Computed values

[DFT (r2SCAN)] rhombohedral alite (Ca3SiO5): Si–O nearest-neighbor distance = 1.61 Å, Ca–O nearest-neighbor distance = 2.30 Å